Calculated properties

We ran r²SCAN on interstitial H near the Ge(111)/GeO₂ interface (host a-GeO₂, depth from interface 1: 1.2 Å, bonded neighbors: 1 O at q = +1, 1 O at q = -1) (remark: one site in one model; one charge is only metastable; the H stays a proton, with its electrons on the stack's own atoms; the same calculation in HSE06 missed its lab check) and found that its E(+1/0) − EV, with EV of Ge is 0.41 eV and its E(+1/-1) − EV, with EV of Ge is 0.31 eV.